Mg2CdTeSe2 [Cmc21] by hybrid DFT (HSE06) -> electronic permittivity 5.07, refractive index 2.25, birefringence 0.027, reflectance below the gap 0.148, electronic polarisability 23.8 Å³ per formula unit
IOF3 [#19] by r²SCAN and r²SCAN+rVV10 -> electronic permittivity 2.96, ionic permittivity 4.95, refractive index 1.72, birefringence 0.092, reflectance below the gap 0.070, electronic polarisability 6.99 Å³ per formula unit
half-Heusler NdPdBi by hybrid DFT (HSE06) -> electronic permittivity 18.2, refractive index 4.26, birefringence 0.000, reflectance below the gap 0.384, electronic polarisability 15.9 Å³ per formula unit
GaV3O9 [#15] by DFT (r2SCAN) -> electronic permittivity 3.82, ionic permittivity 5.85, refractive index 1.95, birefringence 0.043, reflectance below the gap 0.104, electronic polarisability 22.5 Å³ per formula unit
4H-ZnS [P63mc] by DFT (r2SCAN) -> electronic permittivity 5.41, ionic permittivity 3.06, refractive index 2.33, birefringence 0.012, reflectance below the gap 0.159, electronic polarisability 5.56 Å³ per formula unit [measured: ZnS (cubic): refractive index = 2.368 (wavelength not clearly stated); ZnS (phase not stated): electronic permittivity = 5.13 (square of refractive index); ZnS (wurtzite, P63mc): size of the birefringence = 0.004 (single crystal, at 1400 nm)]
CsMoP2O7 [#14] by hybrid DFT (HSE06) -> electronic permittivity 2.81, refractive index 1.68, birefringence 0.020, reflectance below the gap 0.064, electronic polarisability 15.0 Å³ per formula unit
AlN [F-43m] by DFT (r2SCAN) -> electronic permittivity 4.26, ionic permittivity 3.76, refractive index 2.06, birefringence 0.000, reflectance below the gap 0.120, electronic polarisability 2.59 Å³ per formula unit [measured: electronic permittivity = 4.2 (zinc blende); AlN (P63mc): refractive index = 2.19 (at 589 nm)]
NaMnAsO4 [#62] by r²SCAN+U and HSE06 -> electronic permittivity 2.93, ionic permittivity 4.46, refractive index 1.71, birefringence 0.015, reflectance below the gap 0.069, electronic polarisability 8.35 Å³ per formula unit
T′-La2CuO4 [#139] by PBEsol+U -> electronic permittivity 7.42, ionic permittivity 12.8, refractive index 2.72, birefringence 0.740, reflectance below the gap 0.214, electronic polarisability 16.0 Å³ per formula unit [measured: La2CuO4 (Cmce): electronic permittivity = 5]
La4MnOSe6 [P63mc] by hybrid DFT (HSE06) -> electronic permittivity 7.32, refractive index 2.71, birefringence 0.028, reflectance below the gap 0.212, electronic polarisability 48.0 Å³ per formula unit
AgCoRhF6 [#149] by hybrid DFT (HSE06) -> electronic permittivity 2.66, refractive index 1.63, birefringence 0.080, reflectance below the gap 0.058, electronic polarisability 10.8 Å³ per formula unit
PuOF [#129] by r²SCAN and HSE06 -> electronic permittivity 3.73, ionic permittivity 8.94, refractive index 1.93, birefringence 0.116, reflectance below the gap 0.101, electronic polarisability 5.15 Å³ per formula unit